Within SevenNet-l3i5 (machine-learned potential), orthorhombic C2 Ti1 V1 (Imma) is found to have a formation enthalpy of -0.7 eV per atom.

kyanite (Al2SiO5) (P-1) (at 4.5 GPa) was studied in PBEsol+D3, where its calculated Eg^dir equals 5.990 eV. In the lab, Al2SiO5 (kyanite, P-1) at ambient pressure shows a band gap of 9.4 eV (300 K, normal-incidence specular reflectance).